Calculated properties

With HISS, we obtain for two H trapped at one O vacancy in amorphous InGaZnO4 (remark: a learned potential made the glass; not checked against measurements) a site-to-site variation (1σ) in the lowest single-hop activation barrier for 2 metal–H → metal–H + hydroxyl with net charge 0 of 0.36 eV and a σ(Ea,min) over sites for a single metal-to-metal H hop, q = 0 of 0.56 eV.